compound & space group & system & theory & remark & calculated band gap [eV] \\
\hline
La$_{4}$BiP$_{2}$Te & P2/m & - & HSE12s & - & 0.00 \\
half-Heusler VRuSb(110) surface & - & 10.6 Å thick film & HISS & - & 0.72 \\
UNi$_{3}$Pt$_{2}$ & Imm2 & - & r2SCAN-L & - & 0.00 \\
Pt$_{4}$NiPd$_{3}$Au$_{4}$Ga$_{4}$ & I4mm & - & HSE06 & - & 0.00 \\
BaSrPtSi & - & thin film exposing the (11-20) face, thickness ≈ 11 Å, indices referred to the ordered cell, La substituted for the outermost Ba & r2SCAN & - & 0.00 \\
Ag5Al4 & I4/mmm & (100) surface, 8.7 Å film & HISS & - & 0.00 \\
Tl$_{2}$InN$_{3}$O$_{6}$ & C2 & - & LDA & - & 1.14 \\
Cs$_{2}$Sb(110) surface & Pnma & 8.8 Å thick film & r2SCAN+D3(BJ)-ATM & doubtful: the gap is so narrow that the bands may be crossed or inverted & 0.07 \\